DFT results

With DFT (LDA), we obtain for the (10-10) surface of ZrSiC2 (P63mc) (5.7 Å film) (remark: doubtful: it includes the strain energy of another functional's geometry) a surface energy of 1.58 J/m^2.